Calculated properties

fluorinated monoclinic HfO2(-111) with a surface F density of 18.3 × 10¹⁴ cm⁻², surface Hf atom (bonded to 4 O and 4 F; 2.4 Å below the adsorbate-free surface's top heavy atom; one of 3 alike) beside intact adsorbed Sn(NMe2)4, coverage 0.76 per nm² by r2SCAN+rVV10 (remark: the surface is metastable, as it has a lower form; a bond of the surface opens) -> minimum Hf–O bond length 2.05 Å, maximum bond distance r_max(Hf–O) 2.17 Å, minimum Hf–F bond length 2.13 Å, maximum bond distance r_max(Hf–F) 2.23 Å